compound; case; theory; remark; result
Pm-3m VRh3(100) on I41/amd TiO2(112); -; r2SCAN+rVV10; -; "shortest nearest-neighbor distance across the interface 1.79 Å; potential step due to the interface dipole -0.51 eV"
AuSn on InGaP2(001); -; r²SCAN; -; energy per unit interface area 0.58 J m-2
P4/mbm Nb3B2(110) on Pnma YF3(010); -; r2SCAN+rVV10 with HSE06 band edges; this method failed a lab check: a barrier's change between two metals on one substrate; "n-SBH 3.65 eV; p-SBH 6.67 eV"
amorphous Al0.9Ti0.1O1.55 deposited on 4H-SiC; -; dielectric-dependent PBE0; a learned potential made the glass; calculated band-gap energy of the gate insulator 6.972 eV
amorphous NbO1.52N0.65 deposited on Ge; -; r2SCAN with hybrid band edges; "a learned potential made the glass; this method failed its lab check"; "conduction band offset (NbO1.52N0.65 relative to Ge) 0.713 eV; valence band offset (barrier for holes) 2.273 eV"
Pt3In on InAs(110); -; r2SCAN with HSE06 band edges; this method failed its lab check; "n-SBH -0.33 eV; p-SBH 0.58 eV"
Pt2Te3 on AlGaN2(0001); -; r²SCAN; -; energy per unit interface area 1.99 J m-2
Zr3In on AlGaN2(000-1); -; r2SCAN with HSE06 band edges; this method failed its lab check; "n-SBH -0.25 eV; p-SBH 4.43 eV"
Lu3Si5 on Si(111), with segregated Te; -; r²SCAN; -; energy per unit interface area 0.70 J m-2
Al_Si at the NiSi2(001)/Si(001) interface; 1.69×10¹⁴ per cm²; r²SCAN; "an idealized interface; this method failed its lab check"; "electron SBH 0.28 eV; Schottky barrier height to p-type material, φ_Bp 0.50 eV"
AuCu on InGaAs2(001); -; r²SCAN; -; energy per unit interface area 0.54 J m-2
cubic VN(100)/orthorhombic OsP2(101) interface; -; r2SCAN+rVV10 with HSE06 band edges; this method failed a lab check: a barrier's change between two metals on one substrate; "n-SBH 0.97 eV; p-SBH 0.41 eV"
α-FeSi2 on Si(100), with segregated O; -; r2SCAN with HSE06 band edges; this method failed its lab check; "n-SBH 0.73 eV; p-SBH 0.39 eV"
MoSeS/MoTeSe bilayer; -; r2SCAN+rVV10 with HSE06 band edges; -; conduction band offset of MoSeS with respect to MoTeSe -0.150 eV
P63/mmc ScTe(10-10) on I222 Ag2BaSnSe4(010); -; r2SCAN+rVV10; this method failed a lab check: work of separation; ideal work of separation 0.41 J m-2
V(110) on Ta3N5(110) (pseudobrookite structure); -; r2SCAN+rVV10; this method failed its lab check; "ideal work of separation 3.87 J m-2; W_ad (capped at 2γ_metal) 3.87 J m-2; equilibrium wetting angle θ_eq 71 °"